Simulation summary

Boltzmann equation in r2SCAN gives Tl2Ta2Si3O12 [P213] (temperature: 300) a mean lattice thermal conductivity at 300 K by the Boltzmann equation in r2SCAN of 0.84 W/(m K), a lattice thermal conductivity in its worst direction at 300 K by the Boltzmann equation in r2SCAN of 0.84 W/(m K), a ratio of the best direction's lattice thermal conductivity to the worst's at 300 K by the Boltzmann equation in r2SCAN of 1.00, a mean width of the phonons, as a share of their frequency, in r2SCAN at 300 K of 4.2 % and a share of the lattice thermal conductivity that is tunnelling between modes at 300 K by the Boltzmann equation in r2SCAN of 65.25 %.
Boltzmann equation in r2SCAN predicts that PrBiHf2O7 [Cc] (temperature: 300) has a mean lattice thermal conductivity at 300 K by the Boltzmann equation in r2SCAN of 1.10 W/(m K), a mean width of the phonons, as a share of their frequency, in r2SCAN at 300 K of 5.6 % and a share of the lattice thermal conductivity that is tunnelling between modes in r2SCAN at 300 K of 58 %.
Boltzmann equation in r2SCAN predicts that cubic zirconium oxysulfide (temperature: 300) has a mean lattice thermal conductivity at 300 K by the Boltzmann equation in r2SCAN of 9.24 W/(m K), a lattice thermal conductivity in r2SCAN at 300 K in the worst direction of 9.20 W/(m K), a ratio of the best direction's lattice thermal conductivity to the worst's at 300 K by the Boltzmann equation in r2SCAN of 1.00, a mean width of the phonons, as a share of their frequency, at 300 K by the Boltzmann equation in r2SCAN of 0.80 % and a share of the lattice thermal conductivity that is tunnelling between modes at 300 K by the Boltzmann equation in r2SCAN of 2.00 %.
Boltzmann equation in r2SCAN gives ZnBeSe2 [P-4m2] (temperature: 300, grain: 20) a mean lattice thermal conductivity at 300 K by the Boltzmann equation in r2SCAN of 22.38 W/(m K), a lattice thermal conductivity in its worst direction at 300 K by the Boltzmann equation in r2SCAN of 18.19 W/(m K), a ratio of the best direction's lattice thermal conductivity to the worst's at 300 K by the Boltzmann equation in r2SCAN of 1.35, a mean width of the phonons, as a share of their frequency, at 300 K by the Boltzmann equation in r2SCAN of 0.58 %, a share of the lattice thermal conductivity that is tunnelling between modes at 300 K by the Boltzmann equation in r2SCAN of 0.23 % and a mean lattice thermal conductivity in r2SCAN at 300 K in grains of 20 nm of 5.1 W/(m K).